Calculated properties

The (021) surface of Sr4Fe4O11 (Cmmm, #65) was studied in r²SCAN (remark: may be polar), where its surface energy per unit area equals 1.17 J/m^2. The (010) surface of Ba2Lu2O5 (Ima2) was studied in r²SCAN, where its surface energy per unit area equals 1.09 J/m^2. The (112) surface of Ac2Be2O5 (C2/c) was studied in r²SCAN (remark: may be polar), where its surface energy per unit area equals 1.18 J/m^2. The (30-1) surface of Zn2Si2SbAs3 (C2, #5) was studied in r²SCAN, where its surface energy per unit area equals 0.73 J/m^2. The (331) surface of pyrochlore Sm2Ti2O7 was studied in GGA-PBEsol, where its surface energy per unit area equals 1.06 J/m^2. The (0001) surface of ZrAl4C4 (P-3m1, #164) was studied in r²SCAN, where its surface energy per unit area equals 1.20 J/m^2. The (0001) surface of HfNbInC (P-3m1, #164) was studied in r²SCAN, where its surface energy per unit area equals 1.96 J/m^2. The (012) surface of Cs2WO4 (Pnma, #62) was studied in r2SCAN+rVV10 (remark: perhaps lowered by a distortion), where its surface energy per unit area equals 0.38 J/m^2.